Simulation summary

Mo in Im-3m, free-standing 1.18 nm thick (111) film, 13 atomic layers, with 5.8 H atoms/nm² adsorbed in an ordered layer on the top face; PBEsol on rescaled r2SCAN geometries; DOS at E<sub>F</sub> per conductor atom: 0.689 states/(eV atom)
Ru2Al3 in I4/mmm, free-standing 1.86 nm thick (101) film, 31 atomic layers, both faces Al-terminated and cut 0.58 Å above the next Al layer; r2SCAN meta-GGA; g(E<sub>F</sub>), electronic density of states per atom at the Fermi level: 0.308 states/(eV atom)
Re in P63/mmc, free-standing 1.9 nm thick (10-11) film, 18 atomic layers, both faces Re-terminated and cut 0.35 Å above the next layer; RPBE on rescaled r2SCAN geometries; g(E<sub>F</sub>), electronic density of states per atom at the Fermi level: 0.895 states/(eV atom)
cubic tantalum (Ta) in Im-3m, Ti randomly substituted for Ta, concentration of 6.0 per 100 host sites; r2SCAN on PBEsol geometries; g(E<sub>F</sub>), electronic density of states per atom at the Fermi level: 1.2 states/(eV atom)